Calculated properties

thallium(I) arsenate (Tl<sub>3</sub>AsO<sub>4</sub>) (P6<sub>3</sub>) | r2SCAN+rVV10 | maximum directional lattice thermal conductivity at 300 K from the Boltzmann transport equation with r2SCAN 1.30 W m⁻¹ K⁻¹
Na<sub>5</sub>InS<sub>4</sub> (P2<sub>1</sub>/m) | r2SCAN+rVV10 | maximum directional lattice thermal conductivity at 300 K from the Boltzmann transport equation with r2SCAN 1.12 W m⁻¹ K⁻¹
Al4SiC4 (P63mc) | r2SCAN+rVV10 | maximum directional lattice thermal conductivity at 300 K from the Boltzmann transport equation with r2SCAN 33.41 W m⁻¹ K⁻¹
Be<sub>2</sub>Si<sub>2</sub>AsP<sub>3</sub> (C2) | DFT-r2SCAN | maximum directional lattice thermal conductivity at 300 K from the Boltzmann transport equation with r2SCAN 85.96 W m⁻¹ K⁻¹
Al2GeS (I-42d) | DFT-r2SCAN | maximum directional lattice thermal conductivity at 300 K from the Boltzmann transport equation with r2SCAN 17.42 W m⁻¹ K⁻¹
ZrSnO<sub>3</sub> (R3m), temperature: 300 | DFT-r2SCAN | maximum directional lattice thermal conductivity at 300 K from the Boltzmann transport equation with r2SCAN 6.70 W m⁻¹ K⁻¹ | average lattice thermal conductivity κ<sub>L</sub> at 300 K without isotope scattering (Boltzmann transport equation, r2SCAN) 6.31 W m⁻¹ K⁻¹ | r2SCAN BTE 4ph share of heat-carrying phonon scattering at T = 300 K 5.0 % | phonon mean-free-path at a normalised accumulated thermal conductivity of 0.5 at 300 K (Peierls–Boltzmann equation, r²SCAN) 60.9 nm | κ<sub>lat</sub> along the a axis at 300 K from the phonon Boltzmann equation in r2SCAN 6.70 W m⁻¹ K⁻¹ | κ<sub>L</sub> along b at 300 K (r2SCAN, phonon BTE) 6.70 W m⁻¹ K⁻¹
Cu2MgSiS4 (Pmn21) | DFT-r2SCAN | maximum directional lattice thermal conductivity at 300 K from the Boltzmann transport equation with r2SCAN 5.38 W m⁻¹ K⁻¹
Ba<sub>3</sub>In<sub>2</sub>O<sub>6</sub> (I4/mmm) | DFT-r2SCAN | maximum directional lattice thermal conductivity at 300 K from the Boltzmann transport equation with r2SCAN 2.61 W m⁻¹ K⁻¹ | r2SCAN gain in phonon thermal conductivity at 300 K with all elements monoisotopic 0.08 %
BaLu2O4 (Pnma) | DFT-r2SCAN | maximum directional lattice thermal conductivity at 300 K from the Boltzmann transport equation with r2SCAN 10.95 W m⁻¹ K⁻¹
barium antimonate (BaSb<sub>2</sub>O<sub>6</sub>) (P-31m) | DFT-r2SCAN | maximum directional lattice thermal conductivity at 300 K from the Boltzmann transport equation with r2SCAN 10.65 W m⁻¹ K⁻¹
WTeS (P-3m1) | r2SCAN+D4 | maximum directional lattice thermal conductivity at 300 K from the Boltzmann transport equation with r2SCAN 44.01 W m⁻¹ K⁻¹
CsAgZrTe<sub>3</sub> (Cmc2<sub>1</sub>), temperature: 300 | r2SCAN+rVV10 | maximum directional lattice thermal conductivity at 300 K from the Boltzmann transport equation with r2SCAN 1.27 W m⁻¹ K⁻¹ | average lattice thermal conductivity κ<sub>L</sub> at 300 K without isotope scattering (Boltzmann transport equation, r2SCAN) 0.82 W m⁻¹ K⁻¹ | r2SCAN BTE 4ph share of heat-carrying phonon scattering at T = 300 K 11.8 % | phonon mean-free-path at a normalised accumulated thermal conductivity of 0.5 at 300 K (Peierls–Boltzmann equation, r²SCAN) 12.7 nm | κ<sub>lat</sub> along the a axis at 300 K from the phonon Boltzmann equation in r2SCAN 1.27 W m⁻¹ K⁻¹ | κ<sub>L</sub> along b at 300 K (r2SCAN, phonon BTE) 0.43 W m⁻¹ K⁻¹
orthorhombic magnesium germanium nitride (Pna2<sub>1</sub>) | r2SCAN+rVV10 | maximum directional lattice thermal conductivity at 300 K from the Boltzmann transport equation with r2SCAN 68.78 W m⁻¹ K⁻¹
Th<sub>3</sub>PN<sub>3</sub> (R3m), temperature: 300 | DFT-r2SCAN | maximum directional lattice thermal conductivity at 300 K from the Boltzmann transport equation with r2SCAN 10.24 W m⁻¹ K⁻¹ | average lattice thermal conductivity κ<sub>L</sub> at 300 K without isotope scattering (Boltzmann transport equation, r2SCAN) 8.69 W m⁻¹ K⁻¹ | r2SCAN BTE 4ph share of heat-carrying phonon scattering at T = 300 K 5.3 % | phonon mean-free-path at a normalised accumulated thermal conductivity of 0.5 at 300 K (Peierls–Boltzmann equation, r²SCAN) 57.8 nm | κ<sub>lat</sub> along the a axis at 300 K from the phonon Boltzmann equation in r2SCAN 10.24 W m⁻¹ K⁻¹ | κ<sub>L</sub> along b at 300 K (r2SCAN, phonon BTE) 10.24 W m⁻¹ K⁻¹
Ga2SiTe (I-42d) | DFT-r2SCAN | maximum directional lattice thermal conductivity at 300 K from the Boltzmann transport equation with r2SCAN 12.23 W m⁻¹ K⁻¹
chalcopyrite magnesium germanium phosphide | DFT-r2SCAN | maximum directional lattice thermal conductivity at 300 K from the Boltzmann transport equation with r2SCAN 25.80 W m⁻¹ K⁻¹ | r2SCAN gain in phonon thermal conductivity at 300 K with all elements monoisotopic 5.63 %